Crystal, Space group, Case, Method, Mean outward shift of the defect site's first shell of neighbours [Å], Largest shift of a host atom [Å]
zinc-blende CdTe, F-43m, "neutral Cd vacancy, 32-atom cell", DFT-PBE, -0.236, 0.236